| Crystal | Symmetry | System | Functional | CBM depth below vacuum [eV] |
|---|---|---|---|---|
| wulfenite (PbMoO4) | I41/a | (001) surface, 9.2 Å film | RPBE | 4.23 |
| diamond-cubic Ge | Fd-3m | (001) surface, 5.7 Å film, hydrogen-capped | PBE0@PBE | 2.37 |
| (10-10) Cd<sub>3</sub>Se<sub>2</sub>Te surface | P6<sub>3</sub>mc, hexagonal | 11.4 Å film | r2SCAN | 4.28 |
| (10-10) 2H-SiC surface | - | 10.7 Å film, hydrogen-capped | PBE+D3(BJ) | 2.19 |